DFT results

MFM capacitor at V = 0 (film: Pca21 ZrO2 (001), both electrodes: TiN (111) with Ti termination), 8 cation planes thick, rock-salt TiN strained to fit the film, abrupt single-domain model, polarization counted from cubic fluorite, with 1 O added for each outermost cation at its top interface, polarized toward the top interface, planes counted from the interface that the polarization points away from
functional: r²SCAN+rVV10
remark: not checked against measurements
DOS(EF) of cation plane 1: 0.24 per eV per cation
DOS(EF) of cation plane 2: 0.015 per eV per cation
DOS(EF) of cation plane 3: 0.0015 per eV per cation
DOS(EF) of cation plane 4: 0.00017 per eV per cation
DOS(EF) of cation plane 5: 0.00020 per eV per cation
DOS(EF) of cation plane 6: 0.0021 per eV per cation